Simulation summary

crystal, symmetry, case, theory, result
Sc8Ta, I4/mmm, "neutral Sc vacancy (next to 11 Sc and 1 Ta), 27-atom cell", HSE06, density of states within about 0.4 eV of the Fermi level 0.977 states/eV per atom
BaCaBiBr, R-3m, "(10-11) slab, 13.5 Å film", PBEsol, calculated band gap 1.63 eV